With PW91, we obtain for NaLi2F3 (Immm, #71) an average electron effective mass of 0.72 m_0.
With LDA, we obtain for NaGe2 (P-3m1, #164) (constrained to the SrGe2 lattice) an electronic density of states near the Fermi level (within about 0.2 eV) of 0.458 states/eV per atom and an average Fermi velocity of 5.151 10⁵ m/s.
With PBE, we obtain for AlBN2 (P-4m2) (+1% biaxial strain in the (110) plane) a hole effective mass (harmonic mean over directions) of 0.704 m_0.
Calculations on LiTiO2 (I41/amd) (on the lattice of LiInO2) with PBEsol yield an electronic density of states near the Fermi level (within about 0.2 eV) of 0.502 states/eV per atom, a spin polarization near the Fermi level of 81.66 % and a highest spin moment of any atom of 0.821 Bohr magnetons.